Calculated properties

compound  system  functional  remark  out-of-plane electric field Ez inside the film (negative if antiparallel to P) [MV/cm]
Pt(111)/wz-Al₀.₆₇Sc₀.₃₃N(0001)/Pt(111) heterostructure under short-circuit conditions  8 cation planes thick, ordered alloy with zigzag chains of the rarer cation, fcc Pt strained to fit the film, abrupt single-domain model, with 1/3 N removed for each outermost cation at its top interface, polarized toward the top interface  r2SCAN+rVV10  not checked against measurements  -7.4
metal–ferroelectric–metal stack (P4mm PbTiO₃ (001) film, RhAl (001) electrodes with Rh termination, short-circuited)  17 cation planes thick, ending in PbO, CsCl-type RhAl strained to fit the film, abrupt single-domain model  r2SCAN+rVV10  not checked against measurements; the electrode is strained by up to 7.8%  -0.8